Computed values

When a slab model of the antipolar orthorhombic Pbca Hf0.5Zr0.5O2 (100) surface (free-standing, 2 cation layers) (indices defined for lattice constants 10.0, 5.2, 5.1 Å, hafnium and zirconium occupying alternate planes, nothing adsorbed) is calculated with HSE06 on r2SCAN+rVV10 geometries (remark: not checked against measurements; the k-mesh can miss a band edge), the electron affinity measured from the bulk EC to the mean of the two surface vacuum levels is 2.54 eV.
We ran HSE06 on r2SCAN+rVV10 geometries on an m-HfO2 (001) slab in vacuum (P21/c, 6 cation layers) (bare slab subjected to a biaxial strain of +3%) (remark: not checked against measurements; the k-mesh can miss a band edge) and found that its electron affinity measured from the bulk EC to the mean of the two surface vacuum levels is 2.67 eV.
When a slab model of the antipolar orthorhombic Pbca ZrO2 (100) surface (free-standing, 6 cation layers) (planes indexed using lattice constants 10.1, 5.3, 5.1 Å, after adsorption of 1 HF on each face of the 27 Å² cell) is calculated with r2SCAN+rVV10 (remark: not checked against measurements; sensitive to the arrangement of H; the k-mesh can miss a band edge), the electron affinity measured from the bulk EC to the mean of the two surface vacuum levels is 3.96 eV.